Task: estimate the r²SCAN result for K2BaMo2O8 (R-3m, no. 166) (remark: doubtful).
Answer: hole eff. mass (directional harmonic avg.) 4.289 m0

Task: estimate the r²SCAN result for Ca3PbTe2Br4 (Pm, no. 6).
Answer: hole eff. mass (directional harmonic avg.) 0.786 m0

Task: estimate the GGA-PBEsol result for PbMg4Se5 (Imm2, no. 44) (remark: doubtful).
Answer: hole eff. mass (directional harmonic avg.) 1.979 m0

Task: estimate the HLE17 result for Mg3GeC2N6 (C2/m, no. 12).
Answer: hole eff. mass (directional harmonic avg.) 1.270 m0

Task: estimate the r2SCAN+D3(BJ) result for HHgCl3 (P-1, no. 2) (remark: doubtful).
Answer: hole eff. mass (directional harmonic avg.) 1.733 m0

Task: estimate the GAM result for Al2PAs (P21/m).
Answer: hole eff. mass (directional harmonic avg.) 0.227 m0, Voigt–Reuss–Hill shear modulus 43.13 GPa, VRH-averaged elastic modulus E 105.9 GPa, Poisson's ratio from the Hill-averaged bulk and shear moduli 0.228 and Vickers hardness predicted by an empirical model 6.513 GPa

Q: What does HSE06 give for MgMnCr4Se8 (F-43m, no. 216)?
A: The hole eff. mass (directional harmonic avg.) is 0.508 m0 and the largest single-site spin moment (m_max) is 4.512 μB.

Q: What does r²SCAN give for NaRbBi2O4 (C2)?
A: The hole eff. mass (directional harmonic avg.) is 1.825 m0.

Q: What does MS-PBEl give for Li2CdTiO4 (I-4, no. 82)?
A: The hole eff. mass (directional harmonic avg.) is 2.562 m0.

Q: What does r2SCAN+D3(BJ)-ATM give for RbIrS2 (R-3m, no. 166)?
A: The hole eff. mass (directional harmonic avg.) is 0.843 m0.

Q: What does r2SCAN+D4 give for Mg2SbAsO6 (Cmcm, no. 63)?
A: The hole eff. mass (directional harmonic avg.) is 2.501 m0 and the highest phonon frequency at q = 0 for the cell used in the calculation is 968.9 cm^-1.

Q: What does r²SCAN give for Bi2ScO4F (C2/m, no. 12) (remark: doubtful)?
A: The hole eff. mass (directional harmonic avg.) is 0.984 m0.

Q: What does r²SCAN give for Na2AlGaSe4 (I-4, no. 82)?
A: The hole eff. mass (directional harmonic avg.) is 0.595 m0, the highest phonon frequency at q = 0 for the cell used in the calculation is 368.3 cm^-1 and the mixing enthalpy with respect to I-42d NaAlSe2 and I-42d NaGaSe2 is 0.629 meV per atom.

Task: estimate the GGA-PBEsol result for Ca3Lu4O9 (R32, no. 155).
Answer: hole eff. mass (directional harmonic avg.) 1.023 m0, Voigt–Reuss–Hill shear modulus 56.42 GPa, VRH-averaged elastic modulus E 148.2 GPa, elastic constant C11 223.9 GPa and elastic constant C12 111.1 GPa

Q: What does TASK give for InTaF6 (Fm-3m, no. 225)?
A: The hole eff. mass (directional harmonic avg.) is 1.319 m0.

Task: estimate the SCAN+rVV10 result for SnGeSSe (R3m, no. 160).
Answer: hole eff. mass (directional harmonic avg.) 0.227 m0

Task: estimate the GGA-PBEsol result for SnGe2SiO8 (C2/m, no. 12).
Answer: hole eff. mass (directional harmonic avg.) 1.358 m0, Voigt–Reuss–Hill shear modulus 132.0 GPa, VRH-averaged elastic modulus E 332.3 GPa, Poisson's ratio from the Hill-averaged bulk and shear moduli 0.258 and polycrystalline P-wave velocity 8.199 km/s

Task: estimate the GGA-PBEsol result for Cs3RbCu2As2 (Pm, no. 6).
Answer: hole eff. mass (directional harmonic avg.) 1.051 m0, Voigt–Reuss–Hill shear modulus 6.62 GPa, VRH-averaged elastic modulus E 17.75 GPa, Poisson's ratio from the Hill-averaged bulk and shear moduli 0.341, polycrystalline P-wave velocity 2.371 km/s and transverse acoustic velocity vT in polycrystalline form 1.166 km/s

Task: estimate the mBEEF result for Ba3OS2 (P-3m1).
Answer: hole eff. mass (directional harmonic avg.) 0.780 m0

Q: What does GGA-PBEsol give for Y2InBiO7 (Ama2, no. 40) (remark: doubtful)?
A: The hole eff. mass (directional harmonic avg.) is 2.068 m0.

Task: estimate the r²SCAN result for Zn5S3SeTe (R3m, no. 160).
Answer: hole eff. mass (directional harmonic avg.) 0.318 m0

Q: What does r2SCAN+rVV10 give for Tl3TeI (C2/m, no. 12)?
A: The hole eff. mass (directional harmonic avg.) is 0.405 m0.

Q: What does HSE06 give for Sb2Te5 (Fdd2, no. 43) (remark: doubtful)?
A: The hole eff. mass (directional harmonic avg.) is 0.543 m0.

Q: What does LDA give for Na4H4TeS3 (P1, no. 1)?
A: The hole eff. mass (directional harmonic avg.) is 0.998 m0.